Compound  Space group  Functional  Remark  Energy of mixing from Y8C3N and Lu8C3N in the R-3m structure [meV/atom]
Y4Lu4C3N  C2/m  BEEF-vdW  doubtful: it includes the strain energy of another functional's geometry  -0.723